Simulation summary

r²SCAN+D3(BJ)-ATM gives N-site Si in In4NAs3 (P-4m2, #115) (1/4 substitution) a substitutional energy of 0.21 eV.
r²SCAN predicts that Zn4Y2Mg (C2/m, #12) has a Zn–neighbour distance averaged over the 5 closest atoms of 2.685 Å.
HSE gives the (11-20) PbCdEu surface (P63mc, #186) (film thickness 7.5 Å) a calculated Eg of 0.00 eV.
HSEsol predicts that the (11-20) Y3Se2 surface (R-3c, #167) (film thickness 13.7 Å) (remark: doubtful: it includes the strain energy of another functional's geometry) has a surface energy γ of 0.96 J m-2.
rev-vdW-DF2 predicts that BiSb3S2Te4 (Pm, #6) has a heat of formation of -0.21 eV per atom.
GGA-PBEsol predicts that Sn substituting for Sb (site 1 of 2) in Ca2Sb2O7 (Imma) (1 in 8) has a M_tot per cell of 1 μB and a largest on-site spin moment of 0.170 μB.
HSE gives ordered Mg0.5Cd0.5S (P-4m2, #115) an a-axis lattice constant of 4.090 Å, a c lattice constant of 11.50 Å, a crystallographic density Dx of 3.466 g/cc, a mean nearest-neighbour (NN) spacing of 2.489 Å and a shortest interatomic distance d_min of 2.457 Å.
rev-vdW-DF2 predicts that the (100) surface of SrAs (Immm) (9.1 Å film) (remark: doubtful) has an E_vac − EF of 2.94 eV.